Simulation summary

Mg5In4Al (P4/mmm), (110) surface, 4.5 Å film
functional: DFT (LDA)
remark: doubtful: it includes the strain energy of another functional's geometry
specific surface energy: 0.73 J/m^2

PtNi5(110) surface (P4/mmm, tetragonal), 5.5-Å-thick slab
functional: r2SCAN+rVV10
remark: doubtful: it includes the strain energy of another functional's geometry
specific surface energy: 2.68 J/m^2

Ca3InGa(001) surface (Cmcm, orthorhombic), 7.9-Å-thick slab
functional: hybrid DFT (HSE06)
remark: doubtful: it includes the strain energy of another functional's geometry
specific surface energy: 0.65 J/m^2

ZrTi5(10-10) surface (P-62m, hexagonal), 17.7-Å-thick slab
functional: r2SCAN+rVV10
remark: doubtful: it includes the strain energy of another functional's geometry
specific surface energy: 2.32 J/m^2

PtAg2(10-11) surface (P-3m1, trigonal), 4.6-Å-thick slab
functional: r2SCAN+SOC
remark: doubtful: it includes the strain energy of another functional's geometry
specific surface energy: 1.49 J/m^2

Au2GeBi2(110) surface (P-1, triclinic), 7.7-Å-thick slab
functional: DFT (r2SCAN)
remark: doubtful: it includes the strain energy of another functional's geometry
specific surface energy: 0.32 J/m^2

Ta2N(11-20) surface (P-31m, trigonal), 5.3-Å-thick slab
functional: N12
remark: doubtful: it includes the strain energy of another functional's geometry
specific surface energy: 3.44 J/m^2

K2PdF4(110) surface (C2/m, monoclinic), 10.0-Å-thick slab
functional: DFT (LDA)
specific surface energy: 0.45 J/m^2

Y4AgZn(110) surface (P4/mmm, tetragonal), 7.5-Å-thick slab
functional: DFT-PBEsol
specific surface energy: 1.02 J/m^2

Sc5ZrSb6(010) surface (C2/m, monoclinic), 12.3-Å-thick slab
functional: hybrid DFT (HSE06)
remark: doubtful: it includes the strain energy of another functional's geometry
specific surface energy: 1.09 J/m^2

BaAu2Si(110) surface (I41/amd, tetragonal), 9.4-Å-thick slab
functional: DFT (r2SCAN)
specific surface energy: 0.49 J/m^2

YTi2Al4(100) surface (I4/mmm, tetragonal), 3.4-Å-thick slab
functional: BLYP
remark: doubtful: it includes the strain energy of another functional's geometry
specific surface energy: 1.20 J/m^2